Simulation summary

When Al2PAs (R3m) is calculated with WC, the mean atomic volume is 22.0 A^3/atom.
We ran optB88-vdW on MoZr2HfC4 (Cm) and found that its mean atomic volume is 12.9 A^3/atom.
When WMoN2 (P-3m1) (superlattice with 1/1 periodicity) is calculated with PBE, the mean atomic volume is 10.1 A^3/atom.
We ran vdW-DF-cx on Zn3SSeTe (Cm) and found that its mean atomic volume is 23.9 A^3/atom.
When Zn2SrN2 (P-3m1) is calculated with PET-OMat-S (machine-learned potential), the mean atomic volume is 13.9 A^3/atom.
We ran PBEsol on MoTa (P4/mmm) (superlattice with 3/3 periodicity) and found that its mean atomic volume is 16.4 A^3/atom.
We ran PBE on SnMnCu2Se2S2 (P-42_1m) (superlattice with 2/2 periodicity) and found that its mean atomic volume is 22.4 A^3/atom.
We ran r2SCAN on wurtzite GaSb and found that its mean atomic volume is 28.8 A^3/atom.